First-principles data

## tantalum niobium nitride (Ta₂NbN₃) in Cm, No. 8
DFT-PBE results
density of states within about 0.2 eV of the Fermi level: 0.048 states/eV per atom

## Sn₂S₃Te in P3m1, No. 156
r2SCAN+rVV10 results
density of states within about 0.2 eV of the Fermi level: 0.343 states/eV per atom

## iron sulfide (FeS), nanosheet
DFT (LDA) results
density of states within about 0.2 eV of the Fermi level: 0.501 states/eV per atom

## vanadium cadmium nitride (V₃CdN) in Pm3̄m, No. 221, cell parameters taken from Ni₃CdN
DFT-PBE results
density of states within about 0.2 eV of the Fermi level: 1.308 states/eV per atom
Drude plasma energy (mean over directions): 3.707 eV
resistivity times mean free path, ρλ (mean over directions): 8.167 10⁻¹⁶ Ω m²

## LaIr₅ intermetallic in P6/mmm, No. 191
DFT-PBEsol results
density of states within about 0.2 eV of the Fermi level: 1.259 states/eV per atom

## mercury antimonide (Hg₃Sb) in Pmmm, No. 47, external pressure of 2 GPa
DFT-PBEsol results
density of states within about 0.2 eV of the Fermi level: 0.422 states/eV per atom
mean Fermi velocity: 9.259 10⁵ m/s

## LaLi₂ intermetallic in P6/mmm, No. 191
rSCAN results
density of states within about 0.2 eV of the Fermi level: 0.974 states/eV per atom
mean Fermi velocity: 3.792 10⁵ m/s

## FeCoNi intermetallic in P3m1, No. 156
DFT-PBE results
density of states within about 0.2 eV of the Fermi level: 0.973 states/eV per atom
mean Fermi velocity: 2.664 10⁵ m/s
spin polarisation near the Fermi level: -66.94 %
largest spin moment on one atom: 2.629 μB

## GeSSe in P3̄m1, No. 164
PBE+D3(BJ) results
density of states within about 0.2 eV of the Fermi level: 0.206 states/eV per atom

## Cd3SiO in Pm-3m
DFT-PBE results
remark: doubtful
density of states within about 0.2 eV of the Fermi level: 0.411 states/eV per atom

## TaGe₂Sb in R3m, No. 160, biaxially strained by +1% in the (0001) plane
DFT-PBE results
density of states within about 0.2 eV of the Fermi level: 0.565 states/eV per atom
mean Fermi velocity: 3.512 10⁵ m/s
energy relative to the unstrained cell: 1.240 meV/atom
mean in-plane stress, positive in tension: 1.004 GPa

## Co₃Nb₃GeSi₂ in P6̄, No. 174
WC results
density of states within about 0.2 eV of the Fermi level: 0.834 states/eV per atom
spin polarisation near the Fermi level: -10.85 %
largest spin moment on one atom: 0.319 μB

## lanthanum cobalt tin oxide (La₂CoSnO₆) in Fm3̄m, No. 225
DFT-PBE results
density of states within about 0.2 eV of the Fermi level: 0.624 states/eV per atom
spin polarisation near the Fermi level: -84.33 %
largest spin moment on one atom: 2.401 μB

## AgFeNiAl intermetallic in F4̄3m, No. 216
DFT-PBE results
remark: doubtful
density of states within about 0.2 eV of the Fermi level: 0.694 states/eV per atom
spin polarisation near the Fermi level: -49.30 %

## GePb₃ in P4̄m2, No. 115
DFT-r2SCAN results
density of states within about 0.2 eV of the Fermi level: 0.238 states/eV per atom
mean Fermi velocity: 7.008 10⁵ m/s

## WVS2Se2 in P3m1
revTPSS results
density of states within about 0.2 eV of the Fermi level: 0.237 states/eV per atom
spin polarisation near the Fermi level: -44.90 %
largest spin moment on one atom: 0.811 μB

## modderite (CoAs), biaxially strained by -3% in the (001) plane
DFT-PBE results
density of states within about 0.2 eV of the Fermi level: 0.571 states/eV per atom
spin polarisation near the Fermi level: 20.35 %
largest spin moment on one atom: 0.302 μB
mean in-plane stress, positive in tension: -8.968 GPa

## NbRu₂Pt intermetallic in Fm3̄m, No. 225
DFT-r2SCAN results
density of states within about 0.2 eV of the Fermi level: 1.304 states/eV per atom
mean Fermi velocity: 3.206 10⁵ m/s

## Pb2NiN2 in I4/mmm, at 12 GPa
rev-vdW-DF2 results
density of states within about 0.2 eV of the Fermi level: 0.802 states/eV per atom

## Cu₃Ag₃Sn₂ intermetallic in R3m, No. 160
DFT-r2SCAN results
density of states within about 0.2 eV of the Fermi level: 0.224 states/eV per atom

## WTaS₂Se₂ in P3m1, No. 156
rVV10 results
remark: doubtful: the average over energy may be far from the value at the Fermi level itself, and can even change the other way
density of states within about 0.2 eV of the Fermi level: 0.462 states/eV per atom

## hcp Ru, biaxially strained by +0.75% in the (0001) plane
rev-vdW-DF2 results
density of states within about 0.2 eV of the Fermi level: 0.803 states/eV per atom
mean Fermi velocity: 6.759 10⁵ m/s
energy relative to the unstrained cell: 3.073 meV/atom
mean in-plane stress, positive in tension: 4.663 GPa

## RuCo4Cu in C2/m, +2.4% uniaxial strain along [100], other dimensions held
DFT-PBE results
density of states within about 0.2 eV of the Fermi level: 1.295 states/eV per atom
spin polarisation near the Fermi level: -36.82 %
largest spin moment on one atom: 1.587 μB
uniaxial stress, positive in tension: 7.742 GPa

## L21 SnFe₂Ti, biaxially strained by -0.5% in the (001) plane
DFT-PBE results
remark: doubtful
density of states within about 0.2 eV of the Fermi level: 0.109 states/eV per atom

## Hg₂PCl in P3m1, No. 156
PBE+D3 results
density of states within about 0.2 eV of the Fermi level: 0.161 states/eV per atom

## Ta₃Al intermetallic in Pm3̄n, No. 223, cell parameters taken from W₃Al
DFT-PBEsol results
density of states within about 0.2 eV of the Fermi level: 1.182 states/eV per atom

## D022 Al₃Ta
DFT-PBEsol results
density of states within about 0.2 eV of the Fermi level: 0.156 states/eV per atom
mean Fermi velocity: 3.452 10⁵ m/s

## DyPtBi in F-43m, +1% biaxial strain in the (001) plane, other dimensions held
DFT-PBE results
remark: doubtful: the cells may be in different spin or electronic states, so their differences needn't come from the stated change
density of states within about 0.2 eV of the Fermi level: 2.550 states/eV per atom
mean Fermi velocity: 0.626 10⁵ m/s
spin polarisation near the Fermi level: -90.17 %
largest spin moment on one atom: 4.729 μB
energy relative to the unstrained cell: -11.37 meV/atom
mean in-plane stress, positive in tension: 1.594 GPa

## PtHgPb intermetallic in Imma, No. 74
SCAN results
density of states within about 0.2 eV of the Fermi level: 0.381 states/eV per atom

## CdSiAs₂ in R3m, No. 160, biaxially strained by -1.2% in the (0001) plane
DFT-PBEsol results
density of states within about 0.2 eV of the Fermi level: 0.308 states/eV per atom
energy relative to the unstrained cell: 2.140 meV/atom
mean in-plane stress, positive in tension: -1.161 GPa

## MnNiS2 in R-3m
DFT-r2SCAN results
remark: doubtful
density of states within about 0.2 eV of the Fermi level: 0.716 states/eV per atom
spin polarisation near the Fermi level: -26.02 %

## CuMgAsBr in P4/mmm, No. 123
rSCAN results
density of states within about 0.2 eV of the Fermi level: 0.601 states/eV per atom
mean Fermi velocity: 4.464 10⁵ m/s